rev-vdW-DF2 gives CH3CH2OH* → CH3CH2O* + H* on Ir(111) precovered with 7.8 Cl/nm² (cell cross-section 1.03 nm^2) (remark: the layer rearranges into a higher form than its reference, and a lower one may exist; the search may have missed a lower arrangement of the layer) an O–H distance in the transition state, breaking bond of 1.60 Å, a transition-state imaginary-mode wavenumber with immobile slab atoms, sign dropped of 222 cm⁻¹, a net adsorbate charge at the transition state from Bader analysis of -0.14 e and a change in forward activation energy on including zero-point energy of -0.17 eV.
rev-vdW-DF2 gives the step H2O* → OH* + H* on DMBD-precovered Ru(0001) (1.3 DMBD/nm²) (1.59 nm² cell, dmbd: 2,3-dimethylbutadiene) an O–H distance in the transition state, breaking bond of 1.44 Å, a transition-state imaginary-mode wavenumber with immobile slab atoms, sign dropped of 1166 cm⁻¹, a net adsorbate charge at the transition state from Bader analysis of -0.39 e and a change in forward activation energy on including zero-point energy of -0.20 eV.